First-principles data

Within r2SCAN, an In atom (bonded to 6 O; 3.44 Å from the defect) at interstitial H (charge +1; as a hydroxyl; nearest metals In at 2.5 Å, In at 2.6 Å, Ga at 2.6 Å, In at 3.0 Å and In at 3.3 Å) in amorphous In-Ga mixed oxide with a molar In-to-Ga ratio of 2:1 (remark: not checked against measurements; a learned potential made the glass; without the cell's charged background, about 0.2 eV higher per unit of positive charge; with the core hole its sign may differ) is found to have an initial-state In 1s binding-energy shift (relative to its element's mean in the defect-free film) of -0.02 eV and an initial-state In 1s binding-energy shift (relative to the same atom without the defect) of 0.03 eV.